DFT results

When AgO₃Ta (space group Pnma, no. 62) is calculated with r2SCAN, the Vzz(Ag) is -3.40 ×10²¹ V/m², the asymmetry parameter of the electric field gradient at Ag is 0.90, the Vzz(Ta) is 0.61 ×10²¹ V/m², the asymmetry parameter of the electric field gradient at Ta is 0.94, the abs(CQ) for Ta is 46.5 MHz and the highest NQR transition frequency for Ta is 9.02 MHz.

When Ac₂Cs₃S₆Y (space group C2/m, no. 12) is calculated with r2SCAN+rVV10, the Vzz(Y) is 1.63 ×10²¹ V/m², the asymmetry parameter of the electric field gradient at Y is 0.14, the Vzz(Ac) is 18.1 ×10²¹ V/m² and the asymmetry parameter of the electric field gradient at Ac is 0.03.

When C10H8ClN3O2 (space group P-1) is calculated with r2SCAN+rVV10, the Vzz(Cl) is 34.8 ×10²¹ V/m², the asymmetry parameter of the electric field gradient at Cl is 0.09, the abs(CQ) for Cl is 68.7 MHz and the highest NQR transition frequency for Cl is 34.4 MHz.

When CHfTi (space group Pmmn, no. 59) is calculated with r2SCAN, the Vzz(Hf) is 27.6 ×10²¹ V/m², the asymmetry parameter of the electric field gradient at Hf is 0.14, the abs(CQ) for Hf is 2248 MHz, the highest NQR transition frequency for Hf is 481 MHz, the Vzz(Ti) is -5.16 ×10²¹ V/m² and the asymmetry parameter of the electric field gradient at Ti is 0.20.